Computed values

crystal, symmetry, system, method, remark, result
β-gallium monoselenide, "P63/mmc, hexagonal", "rhodium at the selenium position, 1/16 substitution", HSE06+D3(BJ), doubtful, net spin magnetization integrated over the cell 0.500 Bohr magnetons; maximum local spin moment 0.081 Bohr magnetons
L12 Fe3Ge, -, "beryllium at the iron position, 1/24 substitution", r2SCAN+rVV10, doubtful, net spin magnetization integrated over the cell 61.15 Bohr magnetons
MgZrO3, R-3, "Al substituting for Mg, 1 in 8", r2SCAN+D3(BJ)-ATM, -, net spin magnetization integrated over the cell 1 Bohr magnetons; maximum local spin moment 0.166 Bohr magnetons
AgAlTe2, I-42d, "Mo substituting for Ag, 1 in 8", r2SCAN, -, net spin magnetization integrated over the cell 5 Bohr magnetons; maximum local spin moment 3.556 Bohr magnetons
phosphonium bromide, "P4/nmm, tetragonal", "neutral vacancy on the hydrogen sublattice, periodic cell with 48 atoms", vdW-DF-cx, -, net spin magnetization integrated over the cell 0.999 Bohr magnetons; maximum local spin moment 0.280 Bohr magnetons
As2O3, -, "Si substituting for As (site 2 of 2) in a sheet, 1 in 8", WC, -, net spin magnetization integrated over the cell 1 Bohr magnetons; maximum local spin moment 0.691 Bohr magnetons
spinel GeCu2O4, -, "phosphorus at the oxygen position, 1/16 substitution", PBEsol, doubtful: it relaxed to a cell whose proportions differ from the given one's by over 8%, net spin magnetization integrated over the cell 0.234 Bohr magnetons; maximum local spin moment 0.539 Bohr magnetons
yavapaiite-type BaHfP2O8, -, "arsenic at the oxygen position (site 3 of 3), 1/32 substitution", SCAN+rVV10, -, net spin magnetization integrated over the cell 1.001 Bohr magnetons; maximum local spin moment 0.373 Bohr magnetons
Ga4Al2PSb5, "P3m1, trigonal", "germanium at the gallium position (site 4 of 4), 1/12 substitution", HSE06, doubtful, net spin magnetization integrated over the cell 0.499 Bohr magnetons; maximum local spin moment 0.044 Bohr magnetons
delafossite LaCuO2, "R-3m, rhombohedral", "erbium at the lanthanum position, 1/13 substitution", DD-r2SCANH, -, net spin magnetization integrated over the cell 3 Bohr magnetons; maximum local spin moment 2.981 Bohr magnetons
SrGa2B2O7, Cmcm, "N substituting for O (site 4 of 4), 7.14% N", PBEsol, -, net spin magnetization integrated over the cell 1 Bohr magnetons; maximum local spin moment 0.442 Bohr magnetons
ordered Cd0.375Zn0.625Se0.5Te0.5, "R3m, rhombohedral", "bromine at the selenium position (site 2 of 4), 25% Br-doped", vdW-DF-cx, doubtful, net spin magnetization integrated over the cell 0.122 Bohr magnetons; maximum local spin moment 0.060 Bohr magnetons
delafossite CuAlO2, R-3m, "Ag substituting for Al, 1 in 16", PBEsol+SOC, -, net spin magnetization integrated over the cell 1.988 Bohr magnetons; maximum local spin moment 0.609 Bohr magnetons; maximum absolute local orbital moment 0.079 Bohr magnetons
indium gallium zinc oxide, "Cmcm, orthorhombic", "magnesium at the indium position, 1/4 substitution", r2SCAN, doubtful, net spin magnetization integrated over the cell 0.289 Bohr magnetons; maximum local spin moment 0.173 Bohr magnetons
burnt lime, -, "germanium at the oxygen position, 1/27 substitution", r2SCAN+D3(BJ)-ATM, -, net spin magnetization integrated over the cell 2 Bohr magnetons; maximum local spin moment 0.846 Bohr magnetons
wolframite-type magnesium molybdate, -, "indium at the magnesium position, 1/4 substitution", r2SCAN, -, net spin magnetization integrated over the cell 1 Bohr magnetons; maximum local spin moment 0.545 Bohr magnetons
Ba2RuInO6, "Fm-3m, cubic", "tin at the indium position, 1/4 substitution", TM, not the ground state, net spin magnetization integrated over the cell 11.07 Bohr magnetons; maximum local spin moment 1.877 Bohr magnetons
monoclinic indium orthovanadate, "C2/m, monoclinic", "phosphorus at the oxygen position (site 1 of 5), 1/32 substitution", r2SCAN, -, net spin magnetization integrated over the cell 1 Bohr magnetons; maximum local spin moment 0.366 Bohr magnetons
SrCa2TeO6, "R-3, rhombohedral", "nitrogen at the oxygen position, 1/18 substitution", r2SCAN, -, net spin magnetization integrated over the cell 1 Bohr magnetons; maximum local spin moment 0.698 Bohr magnetons
KYSiS4, P21, "Bi substituting for Si, 1 in 4", mBEEF, -, net spin magnetization integrated over the cell 0.998 Bohr magnetons; maximum local spin moment 0.252 Bohr magnetons
Ba2LaNbO6, C2/m, "Sn substituting for Nb, 16.7% Sn", PBEsol, -, net spin magnetization integrated over the cell 0.926 Bohr magnetons; maximum local spin moment 0.059 Bohr magnetons
ordered Mg0.5Cd0.25Zn0.25Te, "I-42m, tetragonal", "neutral vacancy on the zinc sublattice, periodic cell with 32 atoms", SOGGA, doubtful, net spin magnetization integrated over the cell 0.258 Bohr magnetons; maximum local spin moment 0.039 Bohr magnetons
barium manganese tungstate, "I4/mmm, tetragonal", "tantalum at the tungsten position, 1/4 substitution", mBEEF, not the ground state, net spin magnetization integrated over the cell 19 Bohr magnetons; maximum local spin moment 4.378 Bohr magnetons
KRuTeO6, P312, "neutral Ru interstitial, 27-atom cell", r2SCAN, not the ground state, net spin magnetization integrated over the cell 7 Bohr magnetons; maximum local spin moment 1.270 Bohr magnetons